{"compound": "Zr2S2SeTe", "space_group": "Cm", "method": "revTPSS", "calculated band-gap energy [eV]": 0.23}
{"compound": "ZnCdHgSe2Te", "space_group": "Cm", "method": "M06", "calculated band-gap energy [eV]": 0.64}